Calculated properties

Within optB88-vdW, InCuS in No. 28 is found to have a near-Fermi-level density of states (DOS, window half-width ≈ 0.4 eV) of 0.194 states/eV per atom.